Within rev-vdW-DF2//r2SCAN+rVV10, the reaction Hf(NMe2)4 → HfC4H12N2* + C2H6N* + C2H6N* (Hf(NMe2)4 = tetrakis(dimethylamido)hafnium) at a full inhibitor layer of butanethiol (bound by BuSH → C4H9S* + H*; 0.7 per nm²) on dried a-SiO2 with strained, exposed Si sites and 1.4 free OH/nm² (A = 1.45 nm² per cell) (remark: not checked against measurements; one patch of a glass that a learned potential made; the slab has a lower form) is found to have a reaction energy before product desorption, relative to the separated reactants of -1.60 eV.